DFT results

[r2SCAN with a full core hole] amorphous In-Zn-O with In:Zn = 1:2, O atom (neighbours Zn at 1.97 Å (which has 4 O), Zn at 1.99 Å (4 O), In at 2.11 Å (5 O), In at 2.23 Å (6 O)), defect-free, melt-quenched sample 6, broadened by 1 eV, energy scale aligned to the experimental peak of ZnO (remark: such values missed their lab check; a learned potential made the glass): E_onset (O K-edge, σ = 0.25 Mb) = 531.85 eV, center of gravity of the O K-edge absorption from 528 to 548 eV = 538.46 eV, photon energy of the 1st of 4 absorption maxima at the oxygen K edge = 533.5 eV, hν at the 2nd of 4 O K-edge absorption maxima = 535.1 eV, photon energy at the 3rd of 4 O K-edge absorption maxima = 537.7 eV, O K-edge XANES peak energy (peak 4 of 4) = 544.9 eV
[r2SCAN+rVV10] restructured form of adsorbate-free C54-TiSi₂(001) after adsorbing 3.8 O per nm², removal of one surface atom as Ti(g), simulation cell with a 1.57 nm² cross-section parallel to the surface (remark: not checked against measurements; a rebuilt layer, which a real surface needn't reach; an upper bound): energy required for removal at the least strongly held site found, any ligands being taken from the surface = 7.30 eV
[r2SCAN molecular dynamics] single-silanol α-cristobalite SiO₂(101) (4.9 nm⁻²) dosed with 2.5 nm⁻² HCl, one impact of a neutral 25 eV Ar atom, incident along the normal, aimed at a point 0.1 Å from the highest Si atom, on a line that passes 1.16 Å from H 0.5 Å above the top and 0.81 Å from O 0.1 Å below the top, slab at 0 K (remark: not checked against measurements; one trajectory, not a mean): angle of reflection θr of Ar relative to the normal = 45 °, scattering angle θ of reflected argon (from the direction of incidence) = 135 °
[r2SCAN meta-GGA] crystalline GaAlAs₂ (P-4m2) with 3.4×10²⁰ cm⁻³ of Mg impurities at 3.12% Ga-site occupancy, periodically doped ordered alloy, neutral impurities, r2SCAN cell parameters from before doping, excluding SOC (remark: not checked against measurements): Fermi level depth below the valence band maximum (undoped host, rigid-band approximation, same hole concentration) = 0.122 eV, D(EF) for rigid bands of the pure host at matched hole density = 4.7e+21 per eV per cm³
[RPBE] dangling bond on Si back-bonded to one Ge, one O and one Si near the interface between SiO₂ and Si₀.₅Ge₀.₅(001) strained to the Si lattice, 0.7 Å into the Si0.5Ge0.5 from interface 2, total charge 0, reaction: Si• + HF → Si-F + H (remark: one path at one site in one model; the released atom ends up bonded, not free; an end point may not be fully relaxed; the path dips below its end; not checked against measurements): energy change from the isolated neutral dangling bond and gaseous HF to the final state = -0.12 eV
[harmonic transition-state theory on rev-vdW-DF2] the reaction SiH2I2* → SiHI2* + H* on Si-terminated NbSi2(10-12) precovered with 16.3 F per nm², 1.53 nm² cell (remark: this method missed its lab check on clean surfaces' barriers; the layer has a lower arrangement that the search missed; the surface itself rearranges; the layer rearranges into a higher form than its reference, and a lower one may exist; may include a further rebuilding of the surface; only an estimate, as no saddle converged): log10(sr) at 300 °C, with sr the reactive sticking coefficient without blocking by the layer = -19.4
[ωB97X-D3(BJ)] the gas-phase insertion MoOCl4 + SiHCl → MoO(SiHCl2)Cl3: distance between the Mo and Cl atoms of the reacting bond in the first reactant = 2.27 Å, MBO of the reacting Mo–Cl bond in reactant 1 = 1.09, q_Hirshfeld(Mo) in the first reactant = 0.82 e
[rev-vdW-DF2] N₂H₄ on N(CH₃)₂/Mo(110) at a precoverage of 4.5 N(CH₃)₂/nm², 1.12 nm² of surface per periodic cell (remark: the layer rearranges into a higher form than its reference, and a lower one may exist): minimum adsorbate–surface N–Mo distance = 2.30 Å, maximum N-H bond length within the adsorbate = 1.03 Å, intramolecular N–N bond length of the adsorbed species = 1.45 Å
[HSE06 on r2SCAN geometries] a-InGaZnO (In:Ga:Zn = 5:1:3), Zn atom (neighbours O at 1.98, 2.00, 2.06 and 2.35 Å; H at 1.68 Å; nearest metal Zn at 2.65 Å; 1.68 Å from the defect) at interstitial H (charge -1; as H on metal; nearest metals Zn at 1.7 Å, In at 1.9 Å, Zn at 2.6 Å, In at 3.2 Å and In at 3.3 Å) (remark: such values missed their lab check; a learned potential made the glass; usually not the lowest form at this charge; includes a lasting rearrangement of the glass): ⁶⁷Zn quadrupole coupling constant (C_Q) = 17.6 MHz, electric-field-gradient (EFG) asymmetry η = 0.71
[HSE06 hybrid DFT] beta-gallium sesquioxide (space group C2/m), complex formed by Ga-site In and Ga-site Zn (In_{Ga}–Zn_{Ga}), charge 0, spin 1/2, on the Ga site with 4 O at a mean 1.84 Å and the Ga site with 6 O at a mean 2.00 Å, about Cs symmetry, nucleus: O with 3 Ga at 1.84 to 1.92 Å, 2.78 Å from the atom with the most spin, mean of 2 alike: isotropic part of the ¹⁷O hyperfine tensor = -2.54 MHz, A_dip(¹⁷O) (A∥ = A_iso + 2A_dip) = -3.93 MHz, ¹⁷O quadrupolar coupling constant CQ = 6.85 MHz, EFG asymmetry (Vxx − Vyy)/Vzz = 0.11, Voronoi spin population of the atom = 0.019 electrons, atomic s spin population ρs (PAW sphere) = 0.001 electrons
[r2SCAN with semicore states] amorphous In-Ga-O with In:Ga = 1:2, In atom (bonded to 5 O at 2.10 to 2.22 Å), sample 5, generated by quenching, no defect introduced (remark: such values missed their lab check, which had only other elements; a learned potential made the glass): ¹¹⁵In nuclear quadrupole coupling constant (C_Q) = 205 MHz
[ωB97M(2) with measured sublimation enthalpies and rev-vdW-DF2's formation energy of the solid] reaction Ru(EtCp)2(g) + Al(CH3)3(g) → RuAl(s) + 14/3 CH3CCH(g) + 11/12 C2H4(g) + 7/6 CH4(g) (remark: the same calculation in ωB97M-V missed its lab check): ΔH_rxn(298 K) = 7.50 eV
[PBE0-D3(BJ)/SMD//B3LYP-D4] Si(OH)₃–SbH₂ cluster model of Sb-doped silicon with its Si–Sb bond cleaved by HF₂⁻ in aqueous solution, plus 3 explicit H2O, etchant conc. 1 M, proceeding associatively (remark: this method missed its lab check; the change with temperature is unreliable): log10 of the Eyring rate constant per bond (s⁻¹) at 80 °C and 1 M etchant = 2.7
[harmonic transition-state theory on r2SCAN+rVV10//rev-vdW-DF2] surface reaction RhH(PF₃)₄(ads) → RhH(PF₃)₃(ads) + PF₃(ads) on Rh(111) at an initial PF₃ coverage of 1.9 nm⁻², 1.57 nm² of surface per periodic cell (remark: the same calculation in rev-vdW-DF2 missed its lab check on clean surfaces' barriers; the slab's lower magnetic state isn't used; may be too fast, as any rise to the separated fragments isn't counted): lg(k_fwd/s⁻¹) at 200 °C = 12.0, lg(k_fwd/s⁻¹) at 300 °C = 12.1, lg(k_fwd/s⁻¹) at 400 °C = 12.1, log10(sr) at 300 °C, with sr the reactive sticking coefficient without blocking by the layer = 0.0
[DFT (PBEsol)] AlN in the NaCl (B1) structure containing 16.7% beryllium and 16.7% tin on the metal sites, fully relaxed, single Al₃₂Be₈Sn₈N₄₈ SQS (remark: not checked against measurements): lattice parameter a = 4.148 Å
[HSE06 hybrid DFT] ordered Hf₀.₅Zr₀.₅O₂ (space group Pc), complex formed by Hf-site Sc and Hf-site Sc (Sc_{Hf}–Sc_{Hf}), ordered alloy, ground-state structure in each charge state (remark: the pair may not be bound; not checked against measurements): ε(0/-2) − E_VBM at ΔV/V = -1.5% (hydrostatic) = 1.330 eV, ε(0/-2) − E_VBM at ΔV/V = +1.5% (hydrostatic) = 1.357 eV, ε(0/-2) − E_VBM at -2% biaxial (001) strain = 1.356 eV, ε(0/-2) − E_VBM at +2% biaxial (001) strain = 1.330 eV, Fermi level above EV at which the stable charge state changes between 0 and -2, at -1% strain under uniaxial stress along [100] = 1.345 eV, Fermi level above EV at which the stable charge state changes between 0 and -2, at +1% strain under uniaxial stress along [100] = 1.338 eV
[harmonic transition-state theory on r2SCAN+rVV10//rev-vdW-DF2] Ir(hfac)(CO)₂* → Ir(CF₃C(O)CC(CF₃)O)(CO)₂* + H* on Ir(211) with 4.4 Al atoms nm⁻² preadsorbed, 1.82 nm² cell, hfac: hexafluoroacetylacetonate (remark: the same calculation in rev-vdW-DF2 missed its lab check on clean surfaces' barriers; the barrier may be too high, as the path starts above the reactants' lowest state; may be too fast, as any rise to the separated fragments isn't counted): common logarithm of the reaction probability per molecule striking the surface from the gas at 300 °C = 0.0
[ωB97X-D3(BJ)] reactant complex of the gas-phase abstraction Ni(dmap)2 + CH3 → Ni(CH3N(CH3)CHCH(CH3)O)(dmap) + CH4, doublet; dmap: 1-dimethylamino-2-propoxide: d(C–H) for the bond broken by the reaction = 1.10 Å, carbon-hydrogen bond order from Mayer analysis for the bond that the reaction breaks = 0.90, r(C–H) for the bond made in the reaction = 3.24 Å, Mayer bond order (MBO) of the C–H bond created during the reaction = 0.00
[HSE06-D3(BJ)//r2SCAN+rVV10 with a ωB97M-V cluster correction] Br-Si(100) surface (2×1, 1 Br on each dimer atom), etch step (*Si)2(*SiBr)SiBr + H2O(g) → (*Si)2(*SiBr)Si(OH) + HBr(g) (H2O replacing Br), computational cell spanning 1.18 nm² in the surface plane (remark: not checked against measurements): ΔE_ads prior to reaction (< 0 when bound) = -0.27 eV, overall reaction energy (isolated reactants to isolated products) = 0.20 eV, relative energy of the adsorbed product state (separated reactants = 0) = -0.08 eV, E_des of the gaseous product = 0.28 eV
[DD-RSH-CAM] InSb (indium monoantimonide), In-site Ag (Ag_{In}) (remark: a further charge may be stable; this method missed its lab check): upper limit of the stable charge-state range = 0.00 e
[RPBE on r2SCAN+rVV10 geometries] (001)-oriented polar orthorhombic HfO₂ (space group Pca2_1) between short-circuited (110)-oriented molybdenum electrodes, 8 cation planes thick, bcc Mo strained to fit the film, abrupt single-domain model, polarization counted from cubic fluorite, with 1 O removed for each outermost cation at its top interface, polarized away from the top interface (remark: not checked against measurements): out-of-plane internal field E_int in the film (positive if parallel to the polarization) = 4.0 MV/cm
[r2SCAN meta-GGA] MoP (molybdenum monophosphide) (space group P-6m2), vacancy-assisted Hf migration, occupying the Mo lattice site, associated with a missing Mo atom (remark: a structure wasn't relaxed in its final electronic state): Bader charge on Hf at the saddle point = 1.66 e, m_Hf at the TS = 0.02 μ_B, transition-state relaxation volume = 10.6 Å^3, minimum Hf-P distance at the transition state = 2.51 Å, minimum Hf-Mo distance at the transition state = 3.19 Å
[RPBE//rev-vdW-DF2] reaction Al(dmap)(CH3)2* → Al(dmap)(CH3)* + CH3* on Al-terminated NiAl(100), dmap: 1-dimethylamino-2-propoxide (remark: no saddle, as the path falls straight to the products; the top lies below the separated reactants or products): forward barrier on the proposed reaction coordinate, measured from the adsorbed reactant = -0.04 eV, highest energy on the proposed pathway, relative to the vapor-phase reactant = -0.60 eV
[r2SCAN+rVV10] silicon-rich hydrogenated amorphous silicon nitride (SiN:H) with 13% H (modelled as Si52N56H16), reaction Si-N + HCl → Si-Cl + H-N of one molecule with one Si-N bond, at one 1.75 Å bond picked as typical, with the attacked Si bonded to 1 H and 3 N, and the leaving N to 3 Si at angles of 108° and 133° to the bond, with the molecule beside it, before it reacts (remark: the glass is a bond-switching model): distance of the departing nitrogen atom from the attacked silicon atom = 1.75 Å, Si–Cl_mol distance at the attacked Si = 3.42 Å, separation between the incoming molecule's Cl and the transferred H = 1.29 Å, separation between the departing nitrogen and the hydrogen being transferred = 2.90 Å